1. Al3PtCu4 (P2/m): DFT (r2SCAN) crystallographic density D_x 8.416 g/cm^3, nearest-neighbor distance averaged over all atoms 2.517 angstrom, unit cell dimension a 5.384 angstrom, b lattice parameter 2.940 angstrom, length of lattice vector c 6.617 angstrom, conventional-cell β 92.82 degrees
2. C5H8Se3 (C2/c), on the lattice of C5H8Te3: r²SCAN+D3(BJ) effective mass of electrons 2.64 m₀
3. TiZr2C2 (Immm): HSE12 density of states N(E) averaged over approximately E_F ± 0.2 eV 0.353 states/eV per atom
4. LuZrNO2 (Imma): B1WC theoretical E_g^dir 1.552 eV, median energy of optical excitations 7.421 eV